Simulation summary

benzaldehyde adsorbed on α-cristobalite SiO2(101) with 4.9 single silanols per nm², coverage 0.61 per nm², intact by ωB97M-V//r2SCAN+rVV10 (remark: the same calculation in r2SCAN+rVV10 missed its lab check) → ΔE<sub>ads</sub> (negative means binding) -0.87 eV